Calculated properties

Task: estimate the MACE-MPA-0 (machine-learned potential) result for příbramite (copper antimony diselenide) (+3% biaxial strain in the (001) plane, other dimensions held).
Answer: energy relative to the unstrained cell 12.73 meV/atom and mean in-plane stress, positive in tension 2.539 GPa

Q: What does GFN1-xTB (tight binding) give for zincblende indium(III) phosphide (-1% biaxial strain in the (001) plane)?
A: The energy relative to the unstrained cell is 1.296 meV/atom and the mean in-plane stress, positive in tension is -0.786 GPa.

Task: estimate the AM05 result for ordered In0.25Ga0.75P0.25As0.75 (space group Pm) (-0.75% uniaxial strain along [010]).
Answer: energy relative to the unstrained cell 0.425 meV/atom and uniaxial stress, positive in tension -0.771 GPa

Q: What does rVV10 give for a 2D sheet of GeSb2Se2Te2 (+2% uniaxial strain in its plane, at right angles to a shortest lattice vector)?
A: The energy relative to the unstrained cell is 1.976 meV/atom and the uniaxial stress, positive in tension is 1.453 N/m.

Task: estimate the SevenNet-0 (machine-learned potential) result for a 2D sheet of germanium monoselenide (+2.4% uniaxial strain along a shortest lattice vector).
Answer: energy relative to the unstrained cell 1.184 meV/atom and uniaxial stress, positive in tension 0.406 N/m

Task: estimate the GGA-PBE result for Sr2ZrSnO6 (space group I4/m) (-2% biaxial strain in the (110) plane).
Answer: energy relative to the unstrained cell 11.41 meV/atom and mean in-plane stress, positive in tension -6.647 GPa

Q: What does optB88-vdW give for cubic SrTiO3 (space group Pm-3m) (+0.75% uniaxial strain along [111])?
A: The energy relative to the unstrained cell is 0.600 meV/atom and the uniaxial stress, positive in tension is 2.117 GPa.

Task: estimate the SevenNet-0 (machine-learned potential) result for Sc2TaNbO8 (space group P2) (-1.5% uniaxial strain along [001]).
Answer: energy relative to the unstrained cell 1.621 meV/atom and uniaxial stress, positive in tension -2.836 GPa

Task: estimate the GGA-PBEsol result for CuAlC2O6 (space group R-3) (+0.75% biaxial strain in the (0001) plane).
Answer: energy relative to the unstrained cell 0.925 meV/atom and mean in-plane stress, positive in tension 2.178 GPa

Q: What does r²SCAN give for LaH2F (space group P6/mmm) (-2% uniaxial strain along [11-20])?
A: The energy relative to the unstrained cell is 2.268 meV/atom and the uniaxial stress, positive in tension is -2.081 GPa.

Task: estimate the GGA-PBEsol result for Ag5In3Sb4 (space group Pmm2) (+5.4% shear strain between [001] and [010]).
Answer: energy relative to the unstrained cell 2.754 meV/atom and shear stress 0.476 GPa

Task: estimate the PET-OMat-S (machine-learned potential) result for MnNi2Ge2 (space group Cmcm) (+3.6% shear strain between [010] and [100]).
Answer: energy relative to the unstrained cell 2.546 meV/atom and shear stress 1.591 GPa

Task: estimate the PET-OMAD-S+D3(BJ) (machine-learned potential) result for ZrPtS4 (space group P2/m) (-2% uniaxial strain along [010]).
Answer: energy relative to the unstrained cell 3.089 meV/atom and uniaxial stress, positive in tension -2.783 GPa

Q: What does PET-OMat-S (machine-learned potential) give for PtSn4 (space group Ccce) (+0.5% biaxial strain in the (001) plane)?
A: The energy relative to the unstrained cell is 0.315 meV/atom and the mean in-plane stress, positive in tension is 0.416 GPa.

Q: What does rigid-ion Morse (force field) give for ordered Sn0.5Ge0.5TiO4 (space group Pmmm) (-0.8% uniaxial strain along [001])?
A: The energy relative to the unstrained cell is 0.922 meV/atom and the uniaxial stress, positive in tension is -3.518 GPa.

Q: What does GFN1-xTB (tight binding) give for TiRu3O8 (space group P2/m) (-3% biaxial strain in the (001) plane)?
A: The energy relative to the unstrained cell is 13.61 meV/atom and the mean in-plane stress, positive in tension is -6.654 GPa.